First-principles data

crystal & functional & work of separation [J/m²] & shortest distance across [Å] & interface dipole [eV] \\
\hline
trigonal CaMg2N2 (0001) with a tetragonal CdSnAs2 (101) overlayer & r2SCAN+rVV10 & 0.661 & 1.97 & 2.16 \\
Imma NiFe2O4(010) [spinel (110)] on Pm-3m BaSnO3(110), fit 2 & r2SCAN+rVV10 & 2.91 & 1.87 & 0.416 \\